DFT results

Compound  Symmetry  Functional  Remark  Formation enthalpy [eV per atom]
tetragonal intermetallic HfTa3Cr4  P4/mmm  PET-OMat-S (machine-learned potential)  -  0.04
monoclinic In5AlP4Sb2  Cm  optPBE-vdW  -  -0.19
cubic Cu9Se8 (copper selenide)  Fm-3m  SevenNet-l3i5 (machine-learned potential)  -  -0.11
orthorhombic TaW2C (tantalum tungsten carbide)  Cmmm  DFT (LDA)  doubtful: it includes the strain energy of another functional's geometry  -0.09
monoclinic Pb4SSeTe2  C2/m  AM05  -  -0.50
monoclinic Sn3SiC  Cm  SevenNet-l3i5 (machine-learned potential)  -  0.53
tetragonal Ba4Rh2Au2CN  I4/mmm  r2SCAN+SOC  doubtful: it includes the strain energy of another functional's geometry  -0.56
IrCo5  P-62m  r2SCAN+rVV10  -  0.00
triclinic C6H4F8N2O6  P-1  HSE06+D3(BJ)  -  -0.84
CaSn2  R-3m  PET-MAD-S 1.6 (machine-learned potential)  -  -0.56
rhombohedral BaLa2SnO6 (barium lanthanum tin oxide)  R-3  DFT-PBEsol  -  -2.76
tetragonal Ir3NiSi2 (iridium nickel silicide)  I-42d  MACE-MPA-0 (machine-learned potential)  -  -0.50
Hg3Sn2Se5  I4/mmm  TM  doubtful: it includes the strain energy of another functional's geometry  -0.25
MoPbO2  P3m1  RPA@r2SCAN  -  -1.13
NiAgGe2  P21/m  DFT-PBEsol  -  -0.04
tetragonal SnPbSe2 (tin lead selenide)  P4/mmm  DFT (LDA)  doubtful: it includes the strain energy of another functional's geometry  -0.45